CH$_4$ adsorbed on the Ir(111) surface precovered with 7.8 × 10^14 CH$_3$/cm² (1.03 nm² cell) was studied in r2SCAN+rVV10//rev-vdW-DF2 (remark: the same calculation in rev-vdW-DF2 missed its lab check on clean surfaces), where its adsorption energy ΔE$_{ads}$ (exothermic negative) equals -0.13 eV and its change in adsorbate binding energy from the clean surface (positive = weakened, negative = strengthened) equals 0.05 eV.
CH4 adsorbed on α-cristobalite SiO2(101) with 4.9 single silanols per nm² (coverage 0.61 per nm², intact) was studied in r2SCAN+rVV10 (remark: this method missed its lab check), where its adsorbate binding energy E$_b$ (more negative = stronger binding) equals -0.17 eV.
Within RPBE-D3//r2SCAN+rVV10, C$_2$H$_6$ on hydroxylated monoclinic HfO$_2$($\bar{1}$11) with 2.3 terminal and 2.3 bridging OH per nm² (coverage 0.76 per nm², intact) (remark: not checked against measurements) is found to have an adsorbate binding energy E$_b$ (more negative = stronger binding) of -0.30 eV.
Within rev-vdW-DF2//r2SCAN+rVV10, bis(1-dimethylamino-2-propoxo)nickel adsorbed on hydroxylated α-Al2O3(0001), with 15.3 bridging OH per nm² (coverage 0.73 per nm², intact) (remark: not checked against measurements) is found to have an adsorbate binding energy E$_b$ (more negative = stronger binding) of -1.18 eV.